{"compound": "c-indium oxide", "system": "nearest-neighbor Zn_In–Sn_In pair, charge +1, spin 1/2, on the In site with 6 O at a mean 2.19 Å and the In site with 6 O at a mean 2.19 Å, about C1 symmetry, nucleus: In with 6 O at 2.12 to 2.26 Å, 2.26 Å from the atom with the most spin", "method": "DD-PBE0 on HSE06 geometries", "remark": "a lower, rearranged state exists", "quadrupole coupling eQVzz/h of ¹¹⁵In [MHz]": 169, "net spin on the atom (in its Voronoi cell) [electrons]": -0.006}
{"compound": "monoclinic IGZO (InGaZnO4)", "space_group": "P2/m", "system": "Tc-on-Ga substitution, Ga and Zn ordered in rows, charge +1, spin 3/2, about Cs symmetry, nucleus: In with 6 O at 2.13 to 2.23 Å, 3.66 Å from the atom with the most spin, mean of 2 alike", "method": "PBEsol on HSE06 geometries", "remark": "the sign means little, as η is near 1", "quadrupole coupling eQVzz/h of ¹¹⁵In [MHz]": 152}